Simulation summary

With r2SCAN+U+rVV10, we obtain for NiMn2Cl6 [C2/m] a magnitude of the Mn quadrupole coupling constant of 7.15 MHz and a max. NQR freq. (Mn) of 2.09 MHz.